Calculated properties

With DFT (PBE), we obtain for CdZn3S2Se2 (P3m1) (on the lattice of MgZn3S2Se2) a mean distance to the closest neighbouring atom of 2.417 Å and an average distance from the Cd site to its 4 nearest neighbors of 2.566 Å.

Calculations on Fe₂MnSi (No. 166) (-3% biaxial strain in the (11-20) plane, other dimensions held) with DFT (PBE) (remark: doubtful) yield a mean distance to the closest neighbouring atom of 2.334 Å, a shortest Fe–neighbor distance in the first coordination shell of 2.334 Å and a longest Fe–neighbour distance in the first coordination sphere of 2.778 Å.